DFT results

Within HSE06 on r2SCAN geometries, a Zn atom (bonded to 4 O and 1 H; to 4 O without the defect; 1.68 Å from the defect) at interstitial H (charge -1; as H on metal; nearest metals Zn at 1.7 Å, Zn at 1.7 Å, Ga at 2.9 Å, Zn at 3.2 Å and Zn at 3.2 Å) in amorphous Ga-Zn oxide (Ga:Zn = 1:5) (remark: such values missed their lab check; a learned potential made the glass; usually not the lowest form at this charge) is found to have a quadrupole coupling C_Q of ⁶⁷Zn of -15.5 MHz.